Crystal	Case	Theory	Remark	S 2p3/2 initial-state shift vs. S bound to 6 F in SF6(g) [eV]
bare Si(100) p(2×2) surface with tilted dimers	S atom (in F3S; bonded to 3 F, and to Si of the surface) of reacted SF6 (split into F3S (on Si) and 3 × F (on Si)), at a coverage of 0.85/nm²	r2SCAN ΔSCF on r2SCAN+rVV10 geometries	not checked against measurements; other products may be lower	-5.62